A C–H defect pair (C_{Si}–H_{i}) in alpha-quartz SiO2 (P3221) (charge +1, C1 symmetry, local vibrational mode: the highest of 6, mainly a stretch of O-H) was studied in r2SCAN meta-GGA, where its kinetic energy distribution (KED) fraction for the H atom in the defect equals 0.94, its fraction of the mode's kinetic energy on one O atom 0.97 Å from the defect H atom equals 0.06 and its angle between the c axis and the displacement of the defect H atom equals 76 °. the gas-phase reaction YCp2(SiH3) → YCp2 + SiH3 was studied in CCSD(T)//PBE0-D3(BJ) (remark: not checked against measurements; the program warned about an electronic state), where its bond dissociation enthalpy at 298 K equals 276.9 kJ mol⁻¹. Within PBEsol on rescaled r²SCAN geometries, a freestanding 2.28 nm thick membrane with (111) surface orientation, made of Mo (Im-3m) (25 atomic layers, 300 K, current along [1-21]) (remark: not checked against measurements) is found to have a conductance per unit width in the ballistic limit (Fermi energy shifted by -0.2 eV) of 16.9 G₀/nm, a conductance per unit width in the ballistic limit (Fermi energy shifted by -0.1 eV) of 15.9 G₀/nm, a conductance per unit width in the ballistic limit (Fermi energy shifted by +0.1 eV) of 14.2 G₀/nm and a conductance per unit width in the ballistic limit (Fermi energy shifted by +0.2 eV) of 15.9 G₀/nm. the gas-phase reaction HfCp2Cl2 + C6H5OH → Hf(OC6H5)Cp2Cl + HCl (second reactant: a molecular model of a phenolic hydroxyl; surface modeled: an oxidised carbon mask, or a resist) was studied in ωB97M-V//ωB97X-D3(BJ) (remark: not checked against measurements), where its reaction enthalpy ΔHr (298 K) equals 17.5 kJ mol⁻¹, its reaction free energy ΔG at 100 °C and 1 bar equals 31.5 kJ mol⁻¹, its reaction free energy ΔG at 200 °C and 1 bar equals 36.2 kJ mol⁻¹, its reaction free energy ΔG at 300 °C and 1 bar equals 41.0 kJ mol⁻¹ and its reaction free energy ΔG at 400 °C and 1 bar equals 45.8 kJ mol⁻¹.